Simulation summary

1. α-Ga2O3 [R-3c, rhombohedral], (0001) plane strained biaxially by +1.6%: PBEsol lattice strain perpendicular to the (0001) planes -1.197 %